Computed values

PBEsol predicts that 2H-SiC (under biaxial strain of +3% in the (0001) plane) has a cell length a of 3.168 angstrom, a unit-cell edge length c of 5.017 angstrom, a density of 3.054 g cm⁻³, an average nearest-neighbor distance of 1.904 angstrom, a shortest Si–neighbor distance in the first coordination shell of 1.904 angstrom and a longest Si bond length in the first coordination shell of 1.926 angstrom. Experiment gives unstrained SiC (2H (wurtzite), P63mc) a = 3.08, c = 5.05 Å. Experiment gives unstrained SiC (α (2H), P63mc) a density of 3.18 g/cm³ (single crystal, whiskers).
r2SCAN gives tetragonal SnSi3 (No. 115) a cell length a of 4.033 angstrom, a unit-cell edge length c of 5.751 angstrom, a density of 3.603 g cm⁻³, an average nearest-neighbor distance of 2.438 angstrom, a shortest Si–neighbor distance in the first coordination shell of 2.397 angstrom and a longest Si bond length in the first coordination shell of 2.561 angstrom.